DFT results

Cd on In's site next to Si on In's site in zinc-blende InP [F-43m] (charge 0, atom: Si with 4 P at 2.26 to 2.30 Å, part of the defect) was studied in r2SCAN ΔSCF (remark: such values missed their lab check; one k-point can split like atoms by about 0.3 eV; the frozen core may make Si's shifts 10 to 20% too large), where its core-level Si 2p binding-energy shift (relative to Si on In's site at charge +1) equals -0.30 eV, its initial-state part of the Si 2p shift (relative to Si on In's site at charge +1) equals -0.31 eV and its final-state (screening) part of the Si 2p shift (relative to Si on In's site at charge +1) equals 0.01 eV.
Within HSE06 ΔSCF, a Si atom (bonded to 3 O at 1.64 Å and 1 Si at 2.41 Å; 1.4 Å from the defect's centre; 2.6 Å into the amorphous SiO2 from the interface at the Si face (0001) of 4H-SiC) at an O vacancy (charge +2; 2.7 Å into the amorphous SiO2 from the interface at the Si face (0001) of 4H-SiC) in a stack of SiO2 on the basal planes of 4H-SiC (remark: atoms' shifts narrowly missed their lab check; one small model of the interface; the frozen core made Si's shifts 12% too large in test molecules; includes this model's interface dipole; not converged with the cell's size) is found to have a core-level Si 2p binding-energy shift (relative to the mean line inside the 4H-SiC without the defect) of 2.13 eV.
A Si atom (bonded to 3 O at 1.61 to 1.70 Å and 1 Si at 2.38 Å; 1.1 Å from the defect's centre; 1.2 Å into the amorphous SiO2 from the SiO2/HfO2 interface nearest the channel's upper face) at an O vacancy (charge 0; 1.6 Å into the amorphous SiO2 from the SiO2/HfO2 interface nearest the channel's upper face) in a stack of HfO2/SiO2/(001) Si heterostructure was studied in r2SCAN ΔSCF on HSE06 geometries (remark: atoms' shifts narrowly missed their lab check; one small model of the interface; a final state kept from drawing electrons into an empty level; the frozen core made Si's shifts 12% too large in test molecules), where its core-level Si 2p binding-energy shift (relative to the same atom without the defect) equals -0.43 eV.
A Si atom (bonded to 4 O at 1.60 to 1.68 Å; 2.2 Å from the defect's centre; 1.0 Å into the amorphous SiO2 from the SiO2/Hf0.5Zr0.5O2 interface nearest the channel's lower face) at interstitial H (charge +1; 1.0 Å into the amorphous Hf0.5Zr0.5O2 from the SiO2/Hf0.5Zr0.5O2 interface nearest the channel's lower face) in a stack of Hf0.5Zr0.5O2/SiO2/(001) Si heterostructure was studied in HSE06 ΔSCF (remark: atoms' shifts narrowly missed their lab check; one small model of the interface; the frozen core made Si's shifts 12% too large in test molecules), where its core-level Si 2p binding-energy shift (relative to the same atom without the defect) equals 1.09 eV.
Within HSE06 ΔSCF, a Si atom (bonded to 3 O at 1.63 to 1.66 Å and 1 Si at 2.47 Å; 1.4 Å from the defect's centre; 1.3 Å into the amorphous Si2N2O from the interface) at an O vacancy (charge 0; 0.1 Å into the Si from the interface) in a stack of Si(001)–Si2N2O interface (remark: atoms' shifts narrowly missed their lab check; one small model of the interface; the frozen core made Si's shifts 12% too large in test molecules) is found to have a core-level Si 2p binding-energy shift (relative to the same atom without the defect) of -0.80 eV.
A Si atom (bonded to 3 O at 1.61 to 1.65 Å and 1 Si at 2.53 Å; 1.3 Å from the defect's centre; 5.6 Å into the amorphous SiO2 from the other interface) at an O vacancy (charge 0; 5.6 Å into the amorphous SiO2 from the interface) in a stack of SiO2 on Si(001) (model 3) was studied in PBEsol ΔSCF on HSE06 geometries (remark: atoms' shifts narrowly missed their lab check; one small model of the interface; the frozen core made Si's shifts 12% too large in test molecules; includes this model's interface dipole), where its core-level Si 2p binding-energy shift (relative to the mean line inside the Si without the defect) equals 3.42 eV, its initial-state part of the Si 2p shift (relative to the mean line inside the Si without the defect) equals 1.65 eV and its final-state (screening) part of the Si 2p shift (relative to the mean line inside the Si without the defect) equals 1.77 eV.
A Si atom (bonded to 3 O at 1.64 to 1.65 Å and 1 Si at 2.63 Å; 1.3 Å from the defect's centre; 3.1 Å into the amorphous SiO2 from the interface) at an O vacancy (charge 0; 3.0 Å into the amorphous SiO2 from the interface) in a stack of SiO2 on Si0.5Ge0.5(001) strained to Si was studied in HSE06 ΔSCF (remark: atoms' shifts narrowly missed their lab check; one small model of the interface; the alloy is an ordered stand-in; the frozen core made Si's shifts 12% too large in test molecules; includes this model's interface dipole), where its core-level Si 2p binding-energy shift (relative to the mean line inside the Si0.5Ge0.5 without the defect) equals 3.67 eV.
A Si atom (bonded to 4 O at 1.59 to 1.64 Å; 2.2 Å from the defect's centre; 1.5 Å into the amorphous SiO2 from the interface) at an O vacancy (charge +2; 0.6 Å into the amorphous SiO2 from the interface) in a stack of (100)-oriented orthorhombic Hf0.5Zr0.5O2 on amorphous SiO2 was studied in r2SCAN ΔSCF on HSE06 geometries (remark: atoms' shifts narrowly missed their lab check; one small model of the interface; the alloy is an ordered stand-in; includes a wider rearrangement of the stack; atoms move off their sites; the frozen core made Si's shifts 12% too large in test molecules), where its core-level Si 2p binding-energy shift (relative to the mean line inside the amorphous SiO2 without the defect) equals 0.08 eV.
Within HSE06 ΔSCF, a Si atom (bonded to 2 Si at 2.36 to 2.50 Å and 1 Ge at 2.40 Å; 2.0 Å from the defect's centre; 3.5 Å into the Si0.5Ge0.5 from the interface) at a Si vacancy (charge 0; 4.9 Å into the Si0.5Ge0.5 from the interface) in a stack of coherent epitaxial Si0.5Ge0.5 film on Si(001) (remark: atoms' shifts narrowly missed their lab check; one small model of the interface; the frozen core made Si's shifts 12% too large in test molecules) is found to have a core-level Si 2p binding-energy shift (relative to the same atom without the defect) of 0.20 eV.
Within HSE06 ΔSCF, a Si atom (bonded to 4 O at 1.57 to 1.73 Å; 2.2 Å from the defect's centre; 1.5 Å into the amorphous SiO2 from the interface) at an O vacancy (charge +2; 3.1 Å into the amorphous SiO2 from the interface) in a stack of amorphous ZrO2 on amorphous SiO2 (remark: atoms' shifts narrowly missed their lab check; one small model of the interface; the frozen core made Si's shifts 12% too large in test molecules; not converged with the cell's size) is found to have a core-level Si 2p binding-energy shift (relative to the same atom without the defect) of 0.30 eV.
A Si atom (bonded to 4 O at 1.62 to 1.67 Å; 5.1 Å from the defect's centre; 0.6 Å into the amorphous SiO2 from the interface) at interstitial H (charge +1; 0.6 Å into the amorphous SiO2 from the interface) in a stack of layer of (001)-oriented m-HfO2 with an amorphous SiO2 underlayer was studied in HSE06 ΔSCF (remark: atoms' shifts narrowly missed their lab check; one small model of the interface; the frozen core made Si's shifts 12% too large in test molecules), where its core-level Si 2p binding-energy shift (relative to the mean line inside the amorphous SiO2 without the defect) equals 0.18 eV.
Within PBEsol ΔSCF on HSE06 geometries, a Si atom (bonded to 3 N at 1.73 to 1.78 Å and 1 Si at 2.44 Å; 1.4 Å from the defect's centre; 4.8 Å into the amorphous Si3N4 from the interface at the N face (000-1) of Al0.25Ga0.75N) at an N vacancy (charge +1; 5.3 Å into the amorphous Si3N4 from the interface at the N face (000-1) of Al0.25Ga0.75N) in a stack of Si3N4 on the polar planes of Al0.25Ga0.75N (remark: atoms' shifts narrowly missed their lab check; one small model of the interface; includes a wider rearrangement of the stack; the frozen core made Si's shifts 12% too large in test molecules) is found to have a core-level Si 2p binding-energy shift (relative to the mean line inside the amorphous Si3N4 without the defect) of -0.57 eV, an initial-state part of the Si 2p shift (relative to the mean line inside the amorphous Si3N4 without the defect) of -0.17 eV and a final-state (screening) part of the Si 2p shift (relative to the mean line inside the amorphous Si3N4 without the defect) of -0.40 eV.
Within r2SCAN ΔSCF on HSE06 geometries, a Si atom (bonded to 4 O at 1.59 to 1.68 Å; 2.3 Å from the defect's centre; 2.5 Å into the amorphous SiO2 from the interface) at interstitial H (charge +1; 2.8 Å into the amorphous SiO2 from the interface) in a stack of atomistic model 2 of the all-amorphous SiO2-on-InGaZnO4 stack (remark: atoms' shifts narrowly missed their lab check; one small model of the interface; the frozen core made Si's shifts 12% too large in test molecules) is found to have a core-level Si 2p binding-energy shift (relative to the mean line inside the amorphous SiO2 without the defect) of 0.48 eV.
Within HSE06 ΔSCF, a Si atom (bonded to 1 O at 1.65 Å, 2 Ge at 2.39 to 2.42 Å and 1 Si at 2.48 Å; 1.3 Å from the defect's centre; 0.4 Å into the Si0.5Ge0.5 from the Si0.5Ge0.5/SiO2 interface at the channel's upper face) at an O vacancy (charge 0; 0.1 Å into the amorphous SiO2 from the Si0.5Ge0.5/SiO2 interface at the channel's upper face) in a stack of HfO2/SiO2 on Si0.5Ge0.5(001) strained to Si (remark: atoms' shifts narrowly missed their lab check; one small model of the interface; the alloy is an ordered stand-in; the frozen core made Si's shifts 12% too large in test molecules) is found to have a core-level Si 2p binding-energy shift (relative to the same atom without the defect) of -0.62 eV.